First-principles data

amorphous Te-Sb (31 at.% Sb, balance Te) by r2SCAN+rVV10 (remark: a learned potential made the glass; this method failed its lab check; its conductivities tend to be low) -> κ<sub>AF</sub> at 100 K 0.151 W/(m K), κ<sub>AF</sub> at 150 K 0.157 W/(m K), κ<sub>AF</sub> at 200 K 0.160 W/(m K), κ<sub>AF</sub> at 250 K 0.161 W/(m K), κ<sub>AF</sub> at 400 K 0.162 W/(m K), κ<sub>AF</sub> at 500 K 0.163 W/(m K)
amorphous Se-Te-S-Ge (27 at.% Te, 26 at.% S and 18 at.% Ge, balance Se) by r2SCAN+rVV10 (remark: a learned potential made the glass; this method failed its lab check; its conductivities tend to be low) -> κ<sub>AF</sub> at 600 K 0.137 W/(m K)
amorphous Te-As-Se-Sb (28 at.% As, 24 at.% Se and 8 at.% Sb, balance Te) by r2SCAN+rVV10 (remark: a learned potential made the glass; this method failed its lab check; its conductivities tend to be low) -> κ<sub>AF</sub> at 100 K 0.128 W/(m K), κ<sub>AF</sub> at 150 K 0.133 W/(m K), κ<sub>AF</sub> at 200 K 0.135 W/(m K), κ<sub>AF</sub> at 250 K 0.136 W/(m K), κ<sub>AF</sub> at 400 K 0.137 W/(m K), κ<sub>AF</sub> at 500 K 0.137 W/(m K)
amorphous Al70Hf30 oxynitride with 32% N by r2SCAN+rVV10 (remark: a learned potential made the glass; this method failed its lab check; its conductivities tend to be low) -> κ<sub>AF</sub> at 100 K 0.377 W/(m K), κ<sub>AF</sub> at 150 K 0.584 W/(m K), κ<sub>AF</sub> at 200 K 0.752 W/(m K), κ<sub>AF</sub> at 250 K 0.879 W/(m K), κ<sub>AF</sub> at 400 K 1.10 W/(m K), κ<sub>AF</sub> at 500 K 1.17 W/(m K)
amorphous hafnium aluminum zirconium oxide (Al/(Hf+Al+Zr) = 0.29, Zr/(Hf+Al+Zr) = 0.12) by r2SCAN+rVV10 (remark: a learned potential made the glass; this method failed its lab check; its conductivities tend to be low) -> κ<sub>AF</sub> at 600 K 1.04 W/(m K)
amorphous silicon phosphorus oxide (Si<sub>0.92</sub>P<sub>0.08</sub>O<sub>2.04</sub>) by r2SCAN+rVV10 (remark: a learned potential made the glass; this method failed its lab check; its conductivities tend to be low) -> κ<sub>AF</sub> at 100 K 0.434 W/(m K), κ<sub>AF</sub> at 150 K 0.602 W/(m K), κ<sub>AF</sub> at 200 K 0.719 W/(m K), κ<sub>AF</sub> at 250 K 0.804 W/(m K), κ<sub>AF</sub> at 400 K 0.959 W/(m K), κ<sub>AF</sub> at 500 K 1.02 W/(m K)
amorphous SiN<sub>0.724</sub> (mass density 2.717 g cm⁻³) by r2SCAN+rVV10 (remark: a learned potential made the glass; this method failed its lab check; its conductivities tend to be low) -> κ<sub>AF</sub> at 100 K 0.459 W/(m K), κ<sub>AF</sub> at 150 K 0.693 W/(m K), κ<sub>AF</sub> at 200 K 0.853 W/(m K), κ<sub>AF</sub> at 250 K 0.962 W/(m K), κ<sub>AF</sub> at 400 K 1.13 W/(m K), κ<sub>AF</sub> at 500 K 1.18 W/(m K)
amorphous Se-Ge-Sb (32 at.% Ge and 32 at.% Sb, balance Se) by r2SCAN+rVV10 (remark: a learned potential made the glass; this method failed its lab check; its conductivities tend to be low) -> κ<sub>AF</sub> at 600 K 0.174 W/(m K)
amorphous SiAlYON (19.8 at.% Si, 8.8 at.% Al, 8.1 at.% Y, 60.2 at.% O and 3.2 at.% N) by r2SCAN+rVV10 (remark: a learned potential made the glass; this method failed its lab check; its conductivities tend to be low) -> κ<sub>AF</sub> at 600 K 0.994 W/(m K)
amorphous S-Ge-Se (37 at.% Ge and 13 at.% Se, balance S) by r2SCAN+rVV10 (remark: a learned potential made the glass; this method failed its lab check; its conductivities tend to be low) -> κ<sub>AF</sub> at 100 K 0.173 W/(m K), κ<sub>AF</sub> at 150 K 0.193 W/(m K), κ<sub>AF</sub> at 200 K 0.204 W/(m K), κ<sub>AF</sub> at 250 K 0.210 W/(m K), κ<sub>AF</sub> at 400 K 0.218 W/(m K), κ<sub>AF</sub> at 500 K 0.220 W/(m K)
amorphous Ta54Pb25Zr21 oxide by r2SCAN+rVV10 (remark: a learned potential made the glass; this method failed its lab check; its conductivities tend to be low) -> κ<sub>AF</sub> at 100 K 0.313 W/(m K), κ<sub>AF</sub> at 150 K 0.421 W/(m K), κ<sub>AF</sub> at 200 K 0.500 W/(m K), κ<sub>AF</sub> at 250 K 0.558 W/(m K), κ<sub>AF</sub> at 400 K 0.655 W/(m K), κ<sub>AF</sub> at 500 K 0.687 W/(m K)
amorphous Sb31As19Se50 by r2SCAN+rVV10 (remark: a learned potential made the glass; this method failed its lab check; its conductivities tend to be low) -> κ<sub>AF</sub> at 600 K 0.161 W/(m K)